{"formula": "MgO₈Si₂Zn₃", "sg": "C2", "case": "neutral oxygen vacancy (V(O)) (site 1 of 4), vs. pure elements, 28 atoms/cell", "xc": "HSE06", "remark": "doubtful: it includes the strain energy of another functional's geometry", "E_form [eV]": 5.7}
{"formula": "AgAu₂Mg₂Sc₂Zn", "sg": "P-4m2", "case": "neutral antisite silver on the gold sublattice (Ag(Au)) (site 2 of 2), vs. pure elements, 32 atoms/cell", "xc": "PET-MAD-S 1.6 (machine-learned potential)", "E_form [eV]": 1.1}
{"formula": "PbN2S2", "sg": "P212121", "case": "neutral N vacancy (1-fold site), 40-atom cell, from the pure elements", "xc": "r2SCAN+rVV10", "E_form [eV]": 0.2}
{"formula": "copper antimony disulfide", "sg": "P-1", "case": "neutral sulfur vacancy (V(S)) (3-fold site), vs. pure elements, 32 atoms/cell", "xc": "PBEsol", "E_form [eV]": 1.8}
{"formula": "FeNb₁₄W", "sg": "P4/mmm", "case": "neutral antisite iron on the niobium sublattice (Fe(Nb)) (site 1 of 5), vs. pure elements, 32 atoms/cell", "xc": "PBEsol", "E_form [eV]": 0.2}
{"formula": "CdZn3Te4", "sg": "P-4m2", "case": "neutral H interstitial, 32-atom cell, from the pure elements", "xc": "MACE-MPA-0 (machine-learned potential)", "E_form [eV]": 1.3}
{"formula": "AuNb₆Ni", "sg": "Pm-3", "case": "neutral antisite nickel on the niobium sublattice (Ni(Nb)), vs. pure elements, 32 atoms/cell", "xc": "r2SCAN", "E_form [eV]": 0.4}
{"formula": "Al₂Hf₂Ni₃Pd", "sg": "P-4m2", "case": "neutral antisite palladium on the nickel sublattice (Pd(Ni)) (site 1 of 3), vs. pure elements, 32 atoms/cell", "xc": "r2SCAN+rVV10", "E_form [eV]": -0.2}
{"formula": "PbS₂Zn", "sg": "P3m1", "case": "neutral lead vacancy (V(Pb)) (3-fold site), vs. pure elements, 32 atoms/cell", "xc": "rVV10", "E_form [eV]": 3.0}
{"formula": "Ta5GaSi2", "sg": "I4/mcm", "case": "neutral Ga vacancy, 32-atom cell, from the pure elements", "xc": "HSE06", "remark": "doubtful: it includes the strain energy of another functional's geometry", "E_form [eV]": 4.6}
{"formula": "Al₆AsPSb₄", "sg": "P1", "case": "neutral antisite aluminum on the phosphorus sublattice (Al(P)), vs. pure elements, 48 atoms/cell", "xc": "LDA", "remark": "doubtful: it includes the strain energy of another functional's geometry", "E_form [eV]": 2.9}
{"formula": "Mo₅NbW₂", "sg": "I4/mmm", "case": "neutral tungsten vacancy (V(W)), vs. pure elements, 32 atoms/cell", "xc": "MACE-MPA-0 (machine-learned potential)", "E_form [eV]": 3.5}
{"formula": "Bi₈Cu₃La₄", "sg": "P-4m2", "case": "neutral copper vacancy (V(Cu)) (site 2 of 3), vs. pure elements, 30 atoms/cell", "xc": "LDA", "remark": "doubtful: it includes the strain energy of another functional's geometry", "E_form [eV]": -0.1}
{"formula": "Co₂Fe₉Pt", "sg": "P4/mmm", "case": "neutral iron vacancy (V(Fe)) (next to 4 Co and 10 Fe), vs. pure elements, 24 atoms/cell", "xc": "PBEsol", "E_form [eV]": 2.4}
{"formula": "C₇GeSi₆Sn₂", "sg": "R3m", "case": "neutral carbon vacancy (V(C)) (site 6 of 7), vs. pure elements, 48 atoms/cell", "xc": "r2SCAN+SOC", "remark": "doubtful: it includes the strain energy of another functional's geometry", "E_form [eV]": 3.8}
{"formula": "Mg₂S₄SeZn₃", "sg": "Cm", "case": "neutral sulfur vacancy (V(S)) (site 3 of 4), vs. pure elements, 30 atoms/cell", "xc": "r2SCAN", "E_form [eV]": 4.2}